{"compound": "C₂O₄²⁻ coordination to aqueous [La(C₂O₄)(H₂O)₆]⁺ forming [La(C₂O₄)₂(H₂O)₄]⁻ with loss of 2 H₂O", "system": "ligand, in any protonation state: oxalate", "method": "PBE0-D3(BJ)/SMD//B3LYP-D4 with 12 explicit outer waters", "remark": "the same calculation in ωB97M-V/SMD missed its lab check; the method's mean absolute error on like measurements is 3.3 log units", "log10 of the stability constant at 25 °C": 5.2}
{"compound": "formation of [Sn(C₂H₄NO₂)₂] and 2 H₂O from [Sn(C₂H₄NO₂)(H₂O)₂]⁺ and C₂H₄NO₂⁻ in aqueous solution", "system": "ligand, in any protonation state: glycinate", "method": "ωB97M-V/C-PCM//B3LYP-D4 with no outer waters", "remark": "the same calculation in ωB97M-V/SMD missed its lab check", "log10 of the stability constant at 25 °C": 19.8}